When Zn on Si's site next to interstitial Co in diamond cubic Si (Fd-3m) (charge 0, spin 1/2, about Cs symmetry, nucleus: Co with 1 Zn at 2.40 Å and 9 Si at 2.46 to 2.84 Å, part of the defect and with the most spin) is calculated with PBEsol on HSE06 geometries (remark: transition-metal guests' couplings missed their lab check; the ground state is unsure; may be spin-contaminated; the orbital term is left out, and may be large), the ⁵⁹Co isotropic hyperfine parameter a is -132 MHz and the axial part (A∥ − A_iso)/2 of the ⁵⁹Co hyperfine coupling is -50.7 MHz. We ran DFT-r2SCAN on C on O's site near the interface of amorphous SiO2 on amorphous InGaZnO4 (1.2 Å into the amorphous SiO2 from interface 1) (remark: one site in one model; shallow levels aren't counted; includes a wider rearrangement of the stack; its depth differs with its charge) and found that its preferred charge state for a Fermi level at the valence band top of amorphous InGaZnO₄ is 6 e and its stable charge state at the CBM of amorphous InGaZnO₄ is 4 e. We ran DFT-PBEsol on the band of the umbrella of CH3 bonded to Al (one mode per cell) at the reacting site after the step AlMe3 → AlMe2* + Me* on bare Mo(110) surface (1.1 nm² cell) (remark: such values missed their lab check in r2SCAN+rVV10; the product may have lower forms) and found that its harmonic normal-mode frequency is 1123 cm-1. When substitutional Cr (Cr_Ge) in Ge (germanium) (neutral, 2 unpaired electrons) is calculated with DFT-r2SCAN, the Cr–Ge interatomic distance (4 closest Ge neighbours) is 2.45 Å and the Cr–Ge stretching force constant for the 4 nearest Ge neighbors is 6.8 eV/Å². We ran DFT-r2SCAN on an In atom (bonded to 6 O; to 5 O without the defect; 3.94 Å from the defect) at an O vacancy (charge 0; the missing O was bonded to 4 In; nearest metals In at 2.0 Å, In at 2.1 Å, In at 2.2 Å, In at 2.6 Å and Ga at 3.5 Å) in non-crystalline In–Ga–Zn oxide with [In]:[Ga]:[Zn] = 3:1:2 (remark: not checked against measurements; a learned potential made the glass; includes a lasting rearrangement of the glass; with the core hole its sign may differ) and found that its initial-state ΔBE(In 1s) vs. the In mean in the defect-free film is 0.69 eV and its ΔEB(In 1s, initial state) with respect to the same site in the defect-free cell is 0.03 eV. When the reaction Ir(Cp)* + O* → Ir(cyclo[CCHCHCHCH])* + OH* on Ir(100) is calculated with harmonic transition-state theory on optB88-vdW//rev-vdW-DF2 (remark: the same calculation in rev-vdW-DF2 missed its lab check on barriers; an adsorbate's ring lies on the surface, and has nearly left its metal), the log₁₀(k_−1/s⁻¹), reverse step, per site with θ = 1 for each reacting adsorbate, T = 300 °C is 2.9. We ran HSE06 on r²SCAN geometries on an O atom (of a hydroxyl; neighbours Ga at 1.87 Å (which has 4 O), Zn at 2.10 Å (4 O), Zn at 2.25 Å (4 O); H at 0.986 Å; 0.99 Å from the defect) at interstitial H (charge -1; as a hydroxyl; nearest metals Ga at 2.4 Å, Ga at 2.6 Å, Ga at 2.6 Å, Zn at 2.7 Å and Zn at 2.8 Å) in non-crystalline In–Ga–Zn oxide with [In]:[Ga]:[Zn] = 1:1:4 (remark: such values missed their lab check; a learned potential made the glass; it may ionize in a larger cell; metals trap two of the electrons, and in HSE06 such forms are almost never as stable as charge +1; includes a lasting rearrangement of the glass) and found that its ¹⁷O C_Q is 5.55 MHz and its EFG tensor asymmetry is 0.78. When vacancy-assisted Co migration in TiSi₂ (titanium disilicide) (Fddd, No. 70) (starting from Co on Si's site and a vacancy of Si, whose lowest pair has Co moved to Ti's site, axes a < b < c) is calculated with optB86b-vdW on r²SCAN geometries (remark: the same calculation in r2SCAN missed its lab check; an upper bound), the diffusion activation energy at constant vacancy concentration is 0.24 eV.